Q: What does r2SCAN+rVV10 give for BiP [C2/m]?
A: The formation energy is 0.08 eV per atom.